DFT results

orthorhombic RuNbO<sub>4</sub> in Cmmm, ε<sub>biax</sub> = +2.4% in the (100) plane by DFT (PBE) → magnetic moment 0.00 μB per atom
monoclinic AgCuMn<sub>2</sub>As<sub>2</sub> in Pm, uniaxial [100] strain of +1.5%, laterally clamped by DFT-LDA → magnetic moment 0.00 μB per atom
hexagonal CoCu in P-6m2, ε<sub>biax</sub> = +0.75% in the (10-10) plane by DFT (PBEsol) → magnetic moment 0.78 μB per atom
orthorhombic Mn<sub>2</sub>PtNi<sub>5</sub> in Pmmm by DFT (PBEsol) → magnetic moment 1.13 μB per atom
HfWTi2O8 in Cmm2 by HSE06 hybrid DFT → magnetic moment 0.17 μB per atom
MgMnSeTe in Pm, +2% uniaxial strain along [001] by HSE06 hybrid DFT → magnetic moment 0.00 μB per atom
ReVS4 in P-3m1 by optB86b-vdW → magnetic moment 0.09 μB per atom
orthorhombic Ba<sub>4</sub>AlFeNb<sub>2</sub>O<sub>12</sub> in Amm2, +1.5% uniaxial deformation along [010] by DFT (PBE) → magnetic moment 0.25 μB per atom
cubic LaCoO<sub>3</sub>, under an applied pressure of 7.5 GPa by HSEsol (remark: doubtful) → magnetic moment 0.00 μB per atom [observed: LaCoO3 (phase not stated): saturation moment per atom 0.14 μB (film, 10 K, epitaxially strained on LSAT(111))]
hexagonal Fe<sub>2</sub>S<sub>3</sub>O<sub>9</sub> in P6<sub>3</sub>/m by r2SCAN meta-GGA → magnetic moment 0.00 μB per atom
Ruddlesden-Popper Sr<sub>2</sub>MnO<sub>4</sub> by WC (remark: not the ground state) → magnetic moment 0.43 μB per atom
Heusler VCo<sub>2</sub>Sn by DFT-LDA → magnetic moment 0.75 μB per atom [observed: saturation moment per atom 0.302 μB (L2_1 Heusler)]
tetragonal CoNiZnSn in P4mm, ε<sub>biax</sub> = -2.4% in the (001) plane by SCAN → magnetic moment 0.33 μB per atom
Co3Cu2 in P-3m1, +3.6% uniaxial strain along [0001] by BLYP → magnetic moment 0.92 μB per atom
orthorhombic Mn<sub>2</sub>CoNi in Pmmm, ε<sub>biax</sub> = -2% in the (001) plane by DFT-LDA → magnetic moment 0.00 μB per atom
hexagonal Ta<sub>3</sub>CrFe<sub>3</sub>Ni<sub>9</sub> in P-6m2 by DFT (PBE) → magnetic moment 0.02 μB per atom
monoclinic FeNiB in Cm by DFT (PBE) → magnetic moment 0.73 μB per atom
hexagonal MoVTe<sub>4</sub> in P-6m2 by r2SCAN+rVV10 → magnetic moment 0.17 μB per atom
tetragonal NaMnAs in P4/nmm by HSEsol → magnetic moment 0.00 μB per atom
MnPtS2 in C2/m by DFT-LDA → magnetic moment 0.00 μB per atom
tetragonal CoNi<sub>2</sub>Al<sub>3</sub> in P4/mmm, ε<sub>biax</sub> = +2% in the (001) plane by DFT-LDA → magnetic moment 0.04 μB per atom
Co5Al2Cu in P3m1 by DFT (PBEsol) → magnetic moment 0.82 μB per atom
CdMnTe2 in Cm, +0.75% biaxial strain in the (001) plane by DFT (PBE) → magnetic moment 0.00 μB per atom
tetragonal Sr<sub>2</sub>NiCoO<sub>6</sub> in P4/mmm by DFT (PBEsol) → magnetic moment 0.36 μB per atom
cubic LaFeO<sub>3</sub>, under an applied pressure of 6 GPa by HSE06 hybrid DFT (remark: doubtful) → magnetic moment 1.00 μB per atom [observed: LaFeO3 (orthorhombic perovskite, Pnma) at ambient pressure: saturation moment per atom 0.0088 μB (single crystal, in a saturating field, weak ferromagnetic moment of canted antiferromagnet, bulk)]
triclinic Na<sub>2</sub>H<sub>4</sub>NiSe<sub>2</sub>O<sub>10</sub> in P-1, +2% (100) biaxial strain, out-of-plane dimension fixed by DFT (PBE) → magnetic moment 0.11 μB per atom
Fe2P-type MnFeP by DFT (PBEsol) → magnetic moment 1.34 μB per atom
cubic Li<sub>4</sub>CoF<sub>7</sub> in F-43m, ε<sub>biax</sub> = +1.5% in the (001) plane by LDA+U → magnetic moment 0.33 μB per atom
monoclinic BiFe<sub>2</sub>SbO<sub>6</sub> in Cm by HSE06 hybrid DFT → magnetic moment 1.00 μB per atom
cubic Ba<sub>4</sub>V<sub>7</sub>O<sub>16</sub> in I-43m by PBE+U → magnetic moment 0.41 μB per atom
orthorhombic MnPBr in Pca2<sub>1</sub>, ferromagnetic by r2SCAN meta-GGA → magnetic moment 1.02 μB per atom
L10 FePd in P4/mmm by DFT (PBE) → magnetic moment 1.65 μB per atom [observed: FePd (disordered fcc, Fm-3m): saturation moment per atom 1.5 μB (298 K, atomically disordered)]